At the transition-state theory on optB88-vdW//r²SCAN+rVV10 level, the reaction HfI4 → HfI3* + I* at a full inhibitor layer of trimethoxy(propyl)silane (bound by Si(nPr)(OMe)3 → SiC6H15O3* + ½ H2; 1.9 per nm²), less one molecule per cell, on bare Ru(0001) (1.57 nm² cell, gas at 10 Pa) (remark: not checked against measurements; an unconfirmed saddle; the product can fall back, so it assumes a further step that takes 1 s; with estimated vibrations) shows a log₁₀ of the net reaction rate per surface site (s⁻¹) at 150 °C, side reactions ignored of -2.3, a log₁₀ of the net reaction rate per surface site (s⁻¹) at 250 °C, side reactions ignored of -1.8 and a log₁₀ of the net reaction rate per surface site (s⁻¹) at 350 °C, side reactions ignored of -1.4.
According to transition-state theory on HSE06-D3(BJ)//r²SCAN+rVV10, the reaction [C4H9S]* + Hf(NMe2)4 → NMe2* + [C4H9S]Hf(NMe2)3 (Hf(NMe2)4 = tetrakis(dimethylamido)hafnium) at a full inhibitor layer of butanethiol (bound by BuSH → C4H9S* + H*; 0.7 per nm²) on dried amorphous SiO2, with strained, exposed Si and 1.4 free OH per nm² (1.45 nm² cell, gas at 10 Pa) (remark: not checked against measurements; an unconfirmed saddle; one patch of a glass that a learned potential made; the separated products may be too high; the slab has a lower form; with estimated vibrations) has a log₁₀ of the net reaction rate per surface site (s⁻¹) at 150 °C, side reactions ignored of -7.3, a log₁₀ of the net reaction rate per surface site (s⁻¹) at 250 °C, side reactions ignored of -4.4 and a log₁₀ of the net reaction rate per surface site (s⁻¹) at 350 °C, side reactions ignored of -4.8.
At the transition-state theory on r²SCAN+rVV10 level, the reaction PCl3 → PCl2* + Cl* on amorphous Al2O3 with 7.2 OH per nm² (1.11 nm² cell, gas at 10 Pa) (remark: this method missed its lab check on sticking probabilities; a lower path may exist; includes a surface proton's move; one patch of a glass that a learned potential made; other bonds change too; the product can fall back, so it assumes a further step that takes 1 s; the slab has a lower form; with estimated vibrations) shows a log₁₀ of the net reaction rate per surface site (s⁻¹) at 150 °C, side reactions ignored of -6.0, a log₁₀ of the net reaction rate per surface site (s⁻¹) at 250 °C, side reactions ignored of -5.1, a log₁₀ of the net reaction rate per surface site (s⁻¹) at 350 °C, side reactions ignored of -4.8 and a log₁₀ of the net reaction rate per surface site (s⁻¹) at 450 °C, side reactions ignored of -5.8.
According to transition-state theory on HSE06-D3(BJ)//r²SCAN+rVV10, the reaction Ru(tmm)(CO)3 → Ru(tmm)(CO)2* + CO (Ru(tmm)(CO)3 = tricarbonyl(trimethylenemethane)ruthenium) at a full inhibitor layer of 2,2,6,6-tetramethyl-3,5-heptanedione (enol) (bound by Hthd + NH2* → C11H19O2* + NH3; 1.7 per nm²), less one molecule per cell, on a-Si3N4 with 4.3 NH2/nm² and 4.3 NH/nm² (supercell area 1.16 nm², p_gas = 10 Pa) (remark: not checked against measurements; its edge-sharing tetrahedra may be unusually reactive; one patch of a glass that a learned potential made; the reference layer relaxed to a lower form; the slab has a lower form; with estimated vibrations) has a log₁₀ of the net reaction rate per surface site (s⁻¹) at 150 °C, side reactions ignored of -13.4, a log₁₀ of the net reaction rate per surface site (s⁻¹) at 250 °C, side reactions ignored of -10.9 and a log₁₀ of the net reaction rate per surface site (s⁻¹) at 350 °C, side reactions ignored of -9.1.
According to transition-state theory on ωB97M-V//r²SCAN+rVV10, the reaction O-H* + HfCp(NMe2)3 → O-Hf(C5H5)(NMe2)2* + HNMe2 (HfCp(NMe2)3 = (cyclopentadienyl)tris(dimethylamido)hafnium) at a full inhibitor layer of pivalic acid (bound by tBuCOOH + OH* → C5H9O2* + H2O; 3.3 per nm²), less one molecule per cell, on amorphous HfO2 surface bearing 6.7 OH groups per nm² (supercell area 1.19 nm², p_gas = 10 Pa) (remark: not checked against measurements; one patch of a glass that a learned potential made; with estimated vibrations) has a log₁₀ of the net reaction rate per surface site (s⁻¹) at 150 °C, side reactions ignored of -18.5, a log₁₀ of the net reaction rate per surface site (s⁻¹) at 250 °C, side reactions ignored of -16.3 and a log₁₀ of the net reaction rate per surface site (s⁻¹) at 350 °C, side reactions ignored of -14.8.
At the transition-state theory on rev-vdW-DF2//r²SCAN+rVV10 level, the reaction Mo(NtBu)2(NMe2)2 → Mo(NtBu)2(NMe2)* + NMe2* (Mo(NtBu)2(NMe2)2 = bis(tert-butylimido)bis(dimethylamido)molybdenum) at a full inhibitor layer of butanal (bound by butanal → C4H7O* + ½ H2; 4.0 per nm²), less one molecule per cell, on bare W(110) surface (supercell area 1.48 nm², p_gas = 10 Pa) (remark: not checked against measurements; the inhibitors move aside, over an unknown barrier; the product can fall back, so it assumes a further step that takes 1 s; with estimated vibrations) shows a log₁₀ of the net reaction rate per surface site (s⁻¹) at 150 °C, side reactions ignored of -19.5, a log₁₀ of the net reaction rate per surface site (s⁻¹) at 250 °C, side reactions ignored of -17.3 and a log₁₀ of the net reaction rate per surface site (s⁻¹) at 350 °C, side reactions ignored of -17.4.